1. stishovite (SiO2) in P42/mnm, Re substituting for Si, 1 in 16: WC net spin magnetisation per cell 1 Bohr magnetons, largest local magnetic moment (spin contribution) 0.565 Bohr magnetons
2. orthorhombic Sc3Ga2Al3P8 in Cmm2, No. 35, neutral Sc vacancy (V_Sc) (site 2 of 2), cell size N_atoms = 32: DFT-r2SCAN (remark: doubtful: the cell, or its vacuum, may be too small for this result) net spin magnetisation per cell 0.332 Bohr magnetons, largest local magnetic moment (spin contribution) 0.066 Bohr magnetons
3. tetragonal YCoC in P4_2/mmc, No. 131, N-on-C substitution (N_C), substituted fraction x = 1/8: HSEsol (remark: doubtful) net spin magnetisation per cell 14.62 Bohr magnetons
4. tetragonal Cs3CdCl5 in I4/mcm, No. 140, neutral Cs vacancy (V_Cs) (8-fold site), cell size N_atoms = 36: DFT-PBEsol net spin magnetisation per cell 1 Bohr magnetons, largest local magnetic moment (spin contribution) 0.260 Bohr magnetons
5. lithium niobite (LiNbO2), Ca-on-Nb substitution (Ca_Nb), substituted fraction x = 1/8: r²SCAN-L (remark: doubtful: the moment doesn't fit the electron count, so bands are partly filled on this k-mesh) net spin magnetisation per cell 2.894 Bohr magnetons, largest local magnetic moment (spin contribution) 0.566 Bohr magnetons
6. triclinic CsPH in P1, No. 1, neutral H vacancy (V_H) (3-fold site), cell size N_atoms = 36: DFT-r2SCAN net spin magnetisation per cell 1 Bohr magnetons, largest local magnetic moment (spin contribution) 0.233 Bohr magnetons
7. trigonal MgZn2Se2Te in P3m1, No. 156, Bi-on-Se substitution (Bi_Se) (site 4 of 4), substituted fraction x = 1/12: DFT-r2SCAN (remark: doubtful: the moment doesn't fit the electron count, so bands are partly filled on this k-mesh) net spin magnetisation per cell 0.750 Bohr magnetons, largest local magnetic moment (spin contribution) 0.174 Bohr magnetons
8. trigonal FeAlF6 in P-31c, No. 163, neutral Fe vacancy (V_Fe), cell size N_atoms = 48: r²SCAN+rVV10 net spin magnetisation per cell 28 Bohr magnetons, largest local magnetic moment (spin contribution) 4.201 Bohr magnetons
9. β-GaS, Fe-on-Ga substitution (Fe_Ga), substituted fraction x = 1/16: r²SCAN+rVV10 net spin magnetisation per cell 5 Bohr magnetons, largest local magnetic moment (spin contribution) 3.614 Bohr magnetons
10. monoclinic Cs2NiP2S6 in P2_1/c, No. 14, neutral S on the P site (S_P), cell size N_atoms = 44: DFT-PBEsol net spin magnetisation per cell 7 Bohr magnetons, largest local magnetic moment (spin contribution) 1.227 Bohr magnetons
11. cubic BAs in F-43m, No. 216, Co-on-B substitution (Co_B), substituted fraction x = 1/27: DFT-r2SCAN net spin magnetisation per cell 2 Bohr magnetons, largest local magnetic moment (spin contribution) 1.534 Bohr magnetons
12. monoclinic TiS3 in P2_1/m, No. 11, Co-on-Ti substitution (Co_Ti), substituted fraction x = 1/8: PBEsol+SOC (remark: doubtful: the moment doesn't fit the electron count, so bands are partly filled on this k-mesh) net spin magnetisation per cell 0.764 Bohr magnetons, largest local magnetic moment (spin contribution) 0.357 Bohr magnetons, maximum magnitude of the site-projected orbital moment 0.019 Bohr magnetons
13. InNbO4 in C2/m, Pb substituting for In, 1 in 6: r²SCAN+rVV10 net spin magnetisation per cell 1 Bohr magnetons, largest local magnetic moment (spin contribution) 0.181 Bohr magnetons
14. trigonal Co7NiCu4 in P3m1, No. 156, Pd-on-Co substitution (Pd_Co) (site 4 of 7), doped with 14.3% palladium: r²SCAN+SOC (remark: doubtful: the run may have ended in a false, metastable or unconverged electronic or spin state) net spin magnetisation per cell 10.55 Bohr magnetons
15. tetragonal SrHfO3 in I4/mcm, No. 140, K-on-Sr substitution (K_Sr), substituted fraction x = 1/6: r²SCAN+D3(BJ)-ATM net spin magnetisation per cell 0.995 Bohr magnetons, largest local magnetic moment (spin contribution) 0.080 Bohr magnetons
16. hexagonal RbNiBr3 in P6_3/mmc, No. 194, neutral interstitial F atom (F_i), cell size N_atoms = 30: WC (remark: not the ground state) net spin magnetisation per cell 11 Bohr magnetons, largest local magnetic moment (spin contribution) 1.341 Bohr magnetons
17. Ga5Al2Sb7 in R3m, neutral Ga vacancy (site 4 of 5), 42-atom cell: r²SCAN+rVV10 (remark: doubtful) net spin magnetisation per cell 1 Bohr magnetons
18. rhombohedral Ba2LaRuO6 in R-3, No. 148, Y-on-Ba substitution (Y_Ba), substituted fraction x = 1/6: r²SCAN+D3(BJ) (remark: not the ground state) net spin magnetisation per cell 8 Bohr magnetons, largest local magnetic moment (spin contribution) 1.704 Bohr magnetons
19. GaAl2B2As5 in R3m, Pb substituting for Ga, 1 in 4: r²SCAN+rVV10 (remark: doubtful: the moment doesn't fit the electron count, so bands are partly filled on this k-mesh) net spin magnetisation per cell 0.556 Bohr magnetons, largest local magnetic moment (spin contribution) 0.108 Bohr magnetons
20. trigonal Ba3HfSn2O9 in P-3m1, No. 164, Bi-on-Sn substitution (Bi_Sn), doped with 16.7% bismuth: DFT-PBEsol (remark: doubtful) net spin magnetisation per cell 0.481 Bohr magnetons, largest local magnetic moment (spin contribution) 0.076 Bohr magnetons
21. KAt in Fm-3m, neutral H interstitial, 32-atom cell: DFT (LDA) net spin magnetisation per cell 1 Bohr magnetons
22. rhombohedral Na2PbMnCl6 in R3, No. 146, Au-on-Mn substitution (Au_Mn), substituted fraction x = 1/4: DFT-HSE06 net spin magnetisation per cell 16 Bohr magnetons, largest local magnetic moment (spin contribution) 4.630 Bohr magnetons
23. FeSi2 in Cmce, Co substituting for Si (site 1 of 2), 1 in 16: vdW-DF2 net spin magnetisation per cell 2.999 Bohr magnetons, largest local magnetic moment (spin contribution) 1.289 Bohr magnetons
24. orthorhombic Si2CN4 in Aea2, No. 41, Mn-on-Si substitution (Mn_Si), doped with 12.5% manganese: SCAN net spin magnetisation per cell 3 Bohr magnetons, largest local magnetic moment (spin contribution) 2.586 Bohr magnetons